DFT results

According to r2SCAN, PdAu (R-3m) (4 + 4 superlattice) has a theoretical density of 15.36 g/cm³, a mean nearest-neighbor separation of 2.710 Å, a lattice parameter a of 4.528 Å, a lattice parameter c of 22.17 Å, a mean bond length at the Au site for 8-fold coordination of 2.787 Å and a mean bond length at the Pd site for 8-fold coordination of 2.758 Å. According to r2SCAN, WIr4 (I4/m) has a theoretical density of 21.73 g/cm³, a mean nearest-neighbor separation of 2.708 Å, a lattice parameter a of 6.121 Å, a lattice parameter c of 3.886 Å and a mean bond length at the Ir site for 12-fold coordination of 2.743 Å. According to r2SCAN, Ni₃Co₃Ir₂ (Pmn2₁) (2/2 SL) has a theoretical density of 13.04 g/cm³, a mean nearest-neighbor separation of 2.501 Å, a lattice parameter a of 8.205 Å, a b-axis length of 5.229 Å, a lattice parameter c of 4.378 Å and a mean bond length at the Co site for 12-fold coordination of 2.553 Å. According to r2SCAN, CuNi₃Ca₂Ge₂ (P3m1) has a theoretical density of 5.460 g/cm³, a mean nearest-neighbor separation of 2.484 Å, a lattice parameter a of 4.072 Å, a lattice parameter c of 9.851 Å and a mean bond length at the Ge site for 6-fold coordination of 2.388 Å. At the r2SCAN level, PtV₅ (Cmmm) shows a theoretical density of 9.285 g/cm³, a mean nearest-neighbor separation of 2.559 Å, a lattice parameter a of 4.224 Å, a b-axis length of 9.029 Å, a lattice parameter c of 4.218 Å and a mean bond length at the Pt site for 8-fold coordination of 2.618 Å. According to HSE06, ordered Si₀.₅Ge₀.₅O₂ (I4̄) (1/1 SL) has a theoretical density of 2.881 g/cm³, a lattice parameter a of 5.042 Å, a lattice parameter c of 7.471 Å and a mean bond length at the Si site for 4-fold coordination of 1.618 Å. At the r2SCAN level, rutile NbO2 (P42/mnm) shows a theoretical density of 5.872 g/cm³, a mean nearest-neighbor separation of 2.007 Å, a lattice parameter a of 4.936 Å, a lattice parameter c of 2.899 Å and a mean bond length at the Nb site for 6-fold coordination of 2.052 Å. As measured, NbO2 (P42/mnm) has a density of 5.9 g/cm³ (rutile type) and a = 4.846, c = 3.031 Å (rutile, high-temperature form). According to PBEsol, FeWTa₂ (P4/mmm) has a theoretical density of 16.32 g/cm³, a mean nearest-neighbor separation of 2.693 Å, a lattice parameter a of 3.144 Å, a lattice parameter c of 6.193 Å and a mean bond length at the W site for 8-fold coordination of 2.742 Å. According to r2SCAN, Ca₄SrBa₃Si₄ (Pm) has a theoretical density of 3.293 g/cm³, a mean nearest-neighbor separation of 3.169 Å, a lattice parameter a of 8.448 Å, a b-axis length of 5.042 Å, a lattice parameter c of 9.140 Å and an angle β between the conventional lattice vectors a and c of 90.00 °. At the PBEsol level, NiWBaAs₂ (I4̄m2) shows a theoretical density of 8.455 g/cm³, a mean nearest-neighbor separation of 2.630 Å, a lattice parameter a of 3.976 Å, a lattice parameter c of 13.16 Å and a mean bond length at the W site for 4-fold coordination of 2.443 Å. At the r2SCAN level, NbTaAsP (Pm) (2/2 SL) shows a theoretical density of 9.466 g/cm³, a mean nearest-neighbor separation of 2.551 Å, a lattice parameter a of 6.787 Å, a b-axis length of 3.387 Å, a lattice parameter c of 12.07 Å and an angle β between the conventional lattice vectors a and c of 106.2 °. At the r2SCAN level, AlPd₂Ti (P6₃/mmc) shows a theoretical density of 7.553 g/cm³, a mean nearest-neighbor separation of 2.593 Å, a lattice parameter a of 4.207 Å, a lattice parameter c of 8.252 Å and a mean bond length at the Ti site for 8-fold coordination of 2.778 Å.